* monoclinic Ba2YCu5S6 (barium yttrium copper sulfide) (space group C2/m, no. 12), (100)-plane biaxial strain: -1.5%: GGA-PBE longest Y–neighbour distance in the first coordination sphere 2.766 Å, strain along the (100) plane normal 1.383 %
* monoclinic LaYSc2O6 (lanthanum yttrium scandium oxide) (space group Cm, no. 8), +1.5% uniaxial strain parallel to [100]: r²SCAN longest Y–neighbour distance in the first coordination sphere 2.448 Å, average transverse strain -0.283 %
* orthorhombic Y2NBr3 (space group Ibam, no. 72): r²SCAN longest Y–neighbour distance in the first coordination sphere 2.257 Å
* orthorhombic Y-Fe-Cu compound YFeCu (space group Imma, no. 74), (001)-plane biaxial strain: -2%: GGA-PBE longest Y–neighbour distance in the first coordination sphere 3.173 Å, strain along the (001) plane normal 2.148 %